gaseous C6H5Br⁻, doublet, anion of: bromobenzene by ωB97X-D3(BJ) → bond length between C and Br 2.740 Å, minimum bond length d_min(C–C) 1.381 Å, d_max(C–C bond) 1.396 Å, bond length between C and H 1.087 Å